Compound; Space group; System; Method; Remark; E_form [eV]
Sn2Si6C5Ge3; Pm; neutral Ge-on-Sn antisite (next to 2 C), 32-atom cell, from the pure elements; DFT (r2SCAN); -; -1.17
Ga3PAs2; P3m1; neutral vacant gallium site (site 4 of 6), 36-atom supercell, referenced to the pure elements; DFT (r2SCAN); doubtful: a missing or small moment may come from starting with too little spin, or none; 3.58
GaSeS; P1; neutral vacant sulfur site (3-fold site), 36-atom supercell, referenced to the pure elements; SCAN+rVV10; doubtful: it includes the strain energy of another functional's geometry; 2.65
Au4PdSr; P-6m2; neutral vacant gold site (6-fold site), 36-atom supercell, referenced to the pure elements; optB88-vdW; doubtful: it includes the strain energy of another functional's geometry; 0.55
Ge11Si; P-4m2; neutral vacant germanium site (site 5 of 6), Ge-rich environment, 48 atoms per supercell; PET-OMat-S (machine-learned potential); -; 2.34
Sn2CdPbSe4; Pmmm; neutral vacant tin site, 32-atom supercell, referenced to the pure elements; DFT-PBEsol; doubtful; 0.84
NbTa3Ti4C8; P-1; neutral niobium-on-tantalum antisite (site 1 of 2), 32-atom supercell, referenced to the pure elements; DFT (r2SCAN); -; 0.21
Ga5ZnY; P4/mmm; neutral yttrium self-interstitial, 28-atom supercell, referenced to the pure elements; PET-OMAD-S (machine-learned potential); -; -2.95